Simulation summary

DFT-PBE predicts that YScAlN3 (P3m1, No. 156) (+1.6% uniaxial strain along [1-100]) has a hole conductivity effective mass (directional harmonic mean) of 0.431 m0, an E(ε) − E(0) of 2.081 meV atom⁻¹ and a uniaxial tensile stress (negative in compression) of 3.665 GPa. DFT-PBEsol predicts that ordered Ge0.25Si0.75O2 (Cmmm, No. 65) has a hole conductivity effective mass (directional harmonic mean) of 1.242 m0. DFT (LDA) gives Hf2ZrS6 (P-3m1, No. 164) a hole conductivity effective mass (directional harmonic mean) of 0.614 m0. GFN1-xTB (tight binding) predicts that ordered Sn0.125Si0.875C (R3m, No. 160) has a hole conductivity effective mass (directional harmonic mean) of 1.571 m0. DFT-r2SCAN gives AlGaP2S8 (C2, No. 5) a hole conductivity effective mass (directional harmonic mean) of 0.801 m0. DFT-PBE gives TaNbO5 (Pm, No. 6) (-1.2% biaxial strain in the (010) plane) (remark: doubtful) a hole conductivity effective mass (directional harmonic mean) of 2.134 m0. DFT-r2SCAN predicts that KCaCO3F (P-6m2, No. 187) (+1% biaxial strain in the (0001) plane) (remark: doubtful) has a hole conductivity effective mass (directional harmonic mean) of 1.600 m0. DFT-PBE predicts that BaCaTi2O6 (Amm2, No. 38) (remark: doubtful) has a hole conductivity effective mass (directional harmonic mean) of 1.301 m0. optB88-vdW predicts that SrFe2HfO6 (R3) (+3% biaxial strain in the (0001) plane, other dimensions held) has a hole conductivity effective mass (directional harmonic mean) of 3.155 m0 and a largest single-site spin moment (m_max) of 3.788 μ_B. DFT-PBE predicts that beta-SrCN2 (R-3m, No. 166) has a hole conductivity effective mass (directional harmonic mean) of 0.916 m0. r2SCAN+D3(BJ) predicts that PHF2 (P212121, No. 19) (-1% biaxial strain in the (001) plane) has a hole conductivity effective mass (directional harmonic mean) of 1.089 m0, an E(ε) − E(0) of 0.746 meV atom⁻¹ and a mean in-plane stress (negative in compression) of -0.349 GPa. GFN1-xTB (tight binding) gives SnSi6C7 (R3m, No. 160) (-1.5% uniaxial strain along [11-20]) a hole conductivity effective mass (directional harmonic mean) of 1.343 m0. TASK gives rock-salt MgS (+0.75% biaxial strain in the (111) plane) a hole conductivity effective mass (directional harmonic mean) of 0.578 m0. DFT-r2SCAN predicts that CaHf2O5 (Cmcm, No. 63) (+1.5% biaxial strain in the (001) plane) (remark: doubtful) has a hole conductivity effective mass (directional harmonic mean) of 1.470 m0 and an E(ε) − E(0) of 5.918 meV atom⁻¹. DFT-r2SCAN predicts that Ge5Si7 (Cm, No. 8) has a hole conductivity effective mass (directional harmonic mean) of 0.186 m0. DFT-PBEsol predicts that Ga6AlSb7 (Imm2, No. 44) (at 3 GPa) has a hole conductivity effective mass (directional harmonic mean) of 0.077 m0.